First-principles data

Within HSE06, a neutral missing Zr atom in cesium zirconate (Cmcm, #63) (36-atom host supercell) is found to have a computed widest gap near the Fermi level of 1.683 eV, a computed gap between filled and empty levels of 0.611 eV, a net spin moment of the cell of 4 μB and a largest spin moment on one atom of 0.988 μB. Ag7 In6 (R-3m, #166) was studied in BEEF-vdW (remark: doubtful), where its density of states within about 0.4 eV of the Fermi level equals 0.347 states/eV per atom. Within r2SCAN+SOC, Sc2 Te1 (I4/mmm, #139) is found to have a density of states within about 0.4 eV of the Fermi level of 0.852 states/eV per atom. A neutral missing O atom in cadmium oxide (I4/m, #87) (24-atom host supercell) was studied in r²SCAN, where its mean outward shift of the defect site's first shell of neighbours equals -0.151 Å and its largest shift of a host atom equals 0.366 Å. A neutral Ag vacancy (site 1 of 3) in Ba2Ag4Zn3Ga (P-4m2) (30-atom cell, from the pure elements) was studied in PET-OMAD-S (machine-learned potential), where its formation energy equals 0.56 eV. A neutral Sn vacancy (site 1 of 3) in Sn3GeSi10 (R3m) (42-atom cell, from the pure elements) was studied in PET-OMat-S (machine-learned potential) (remark: doubtful: a label or description may not fit the structure that was computed), where its formation energy equals 1.50 eV. In1 Ir2 Ti1 (P4/mmm, #123) was studied in r²SCAN, where its density of states within about 0.4 eV of the Fermi level equals 0.391 states/eV per atom. A neutral missing Al atom (8-fold site) in Al4 Co1 Rh3 (P4/mmm, #123) (32-atom host supercell) was studied in GGA-PBEsol, where its density of states within about 0.4 eV of the Fermi level equals 0.281 states/eV per atom, its net spin moment of the cell equals 0.000 μB and its largest spin moment on one atom equals 0.000 μB. Within r2SCAN-L, Hf4TiW (Amm2) is found to have a density of states within about 0.4 eV of the Fermi level of 1.268 states/eV per atom and an energy of mixing from Ti5W and Hf5W in the Cmmm structure of 30.52 meV/atom. Pd1 Pt1 Si1 (Amm2, #38) was studied in GGA-PBEsol, where its density of states within about 0.2 eV of the Fermi level equals 0.208 states/eV per atom. Cr2 Ti1 (Fd-3m, #227) was studied in GGA-PBEsol, where its computed band gap equals 0.00 eV. Within SevenNet-l3i5 (machine-learned potential), BaCa2Ni3Sn3Ge6 (Fmm2) is found to have a bulk modulus of 67 GPa.